Simulation summary

With QSGW, we obtain for Ga3AlP2Sb2 (Cmm2) (+4.5% uniaxial strain along [001]) a calculated energy gap of 1.1 eV.
Calculations on Rb2K2CdSb2 (R-3m) with r2SCAN yield an electron effective mass of 0.24 m_0.
Calculations on Mg<sub>4</sub>Zn<sub>2</sub>In (R-3m, No. 166) with HSE06 yield a calculated energy gap of 0.0 eV.
Calculations on K<sub>2</sub>NiCl<sub>4</sub> (P4/mmm, No. 123) with LDA yield a V/N of 25 Å^3/atom.